{"formula": "orthorhombic ScCoSi", "sg": "No. 62", "xc": "PBEsol", "modulus of elasticity in shear [GPa]": 84, "elastic modulus [GPa]": 213}
{"formula": "tetragonal BeGa2SnAs4", "sg": "No. 82", "xc": "r²SCAN", "modulus of elasticity in shear [GPa]": 47, "elastic modulus [GPa]": 115}
{"formula": "Al2Hf2O7", "sg": "Fd-3m", "xc": "r²SCAN", "modulus of elasticity in shear [GPa]": 145, "elastic modulus [GPa]": 366}
{"formula": "monoclinic Ba3Al2As4", "sg": "No. 15", "xc": "r2SCAN+rVV10", "modulus of elasticity in shear [GPa]": 19, "elastic modulus [GPa]": 49}
{"formula": "orthorhombic KHg2InS4", "sg": "No. 23", "xc": "r²SCAN", "modulus of elasticity in shear [GPa]": 11, "elastic modulus [GPa]": 28}
{"formula": "TlCa7W8O32", "sg": "P-4", "xc": "r2SCAN+U+rVV10", "modulus of elasticity in shear [GPa]": 35, "elastic modulus [GPa]": 93}
{"formula": "cubic K2Sn2W3O12", "sg": "No. 199", "xc": "r²SCAN", "modulus of elasticity in shear [GPa]": 11, "elastic modulus [GPa]": 28}
{"formula": "Y2AlSi2", "sg": "P4/mbm", "xc": "r²SCAN", "modulus of elasticity in shear [GPa]": 68, "elastic modulus [GPa]": 165}
{"formula": "tetragonal Fe4BeSbAs", "sg": "No. 127", "xc": "r²SCAN", "modulus of elasticity in shear [GPa]": 63, "elastic modulus [GPa]": 158}
{"formula": "rhombohedral ThPa2C2O3", "sg": "No. 160", "xc": "r²SCAN", "modulus of elasticity in shear [GPa]": 80.2, "elastic modulus [GPa]": 211}
{"formula": "rhombohedral Sc2SeS", "sg": "No. 166", "xc": "LDA", "modulus of elasticity in shear [GPa]": 55, "elastic modulus [GPa]": 140}
{"formula": "Ti5Os4", "sg": "P-3m1", "xc": "r²SCAN", "modulus of elasticity in shear [GPa]": 130, "elastic modulus [GPa]": 330}
{"formula": "cubic LiCu2Al", "sg": "No. 225", "xc": "r²SCAN", "modulus of elasticity in shear [GPa]": 49.5, "elastic modulus [GPa]": 127}
{"formula": "monoclinic NaSr2CoN3", "sg": "No. 11", "xc": "r²SCAN", "modulus of elasticity in shear [GPa]": 25, "elastic modulus [GPa]": 63}
{"formula": "orthorhombic BaGe2O5", "sg": "No. 64", "xc": "r²SCAN", "modulus of elasticity in shear [GPa]": 63, "elastic modulus [GPa]": 159}
{"formula": "hexagonal Sr5V3O13", "sg": "No. 176", "xc": "r2SCAN+U", "modulus of elasticity in shear [GPa]": 32, "elastic modulus [GPa]": 84}